Calculated properties

elementary step Mo(CH2CHCHCH2)3* → Mo(CH2CHCHCH2)2(CH2CHCCH2)* + H* on NH-covered Mo(110) with 9.1 preadsorbed NH per nm², surface cell area 1.75 nm²
functional: harmonic transition-state theory on rev-vdW-DF2
remark: this method missed its lab check on clean surfaces' barriers; an adsorbed state may be short-lived; the layer has a lower arrangement that the search missed; may be too fast, as any rise to the separated fragments isn't counted
log10 of the forward rate constant in s⁻¹ at 200 °C: 8.8
log10 of the forward rate constant in s⁻¹ at 300 °C: 9.6
log10 of the forward rate constant in s⁻¹ at 400 °C: 10.1

reaction Rh(CH2CHCHCH2)(Cp)* → Rh(CH2CHCHCH2)* + (Cp)* on Rh(111) precovered with 5.7 NH per nm², surface cell area 1.57 nm²
functional: harmonic transition-state theory on r²SCAN+rVV10//rev-vdW-DF2
remark: the same calculation in rev-vdW-DF2 missed its lab check on clean surfaces' barriers; an adsorbate's ring lies on the surface, and has nearly left its metal; an adsorbed state may be short-lived; the slab's lower magnetic state isn't used; may be too fast, as any rise to the separated fragments isn't counted
log10 of the forward rate constant in s⁻¹ at 200 °C: 11.9
log10 of the forward rate constant in s⁻¹ at 300 °C: 12.1
log10 of the forward rate constant in s⁻¹ at 400 °C: 12.2

reaction Ru(C6H6)(tmm)* → Ru(C6H6)* + tmm* on Ru(0001) precovered with 10.1 H per nm², 1.59 nm² cell, tmm: trimethylenemethane
functional: harmonic transition-state theory on rev-vdW-DF2
remark: this method missed its lab check on clean surfaces' barriers; the barrier may be too high, as the path starts above the reactants' lowest state; the search may have missed a lower arrangement of the layer; the path may rise further; only an estimate, as no saddle converged; may be too fast, as any rise to the separated fragments isn't counted
log10 of the forward rate constant in s⁻¹ at 200 °C: 4.4
log10 of the forward rate constant in s⁻¹ at 300 °C: 5.8
log10 of the forward rate constant in s⁻¹ at 400 °C: 6.9

the reaction CO2* → CO* + O* on Ir(211) precovered with 9.1 CO per nm², 1.09 nm² cell
functional: harmonic transition-state theory on r²SCAN+rVV10//rev-vdW-DF2
remark: the same calculation in rev-vdW-DF2 missed its lab check on clean surfaces' barriers
log10 of the forward rate constant in s⁻¹ at 200 °C: 1.2
log10 of the forward rate constant in s⁻¹ at 300 °C: 2.9
log10 of the forward rate constant in s⁻¹ at 400 °C: 4.1
log10 of the reverse reaction rate per site in s⁻¹ at unit coverages and 300 °C: 6.2
log10 of the reactive sticking probability at 300 °C, assuming no blocking by the layer: -9.3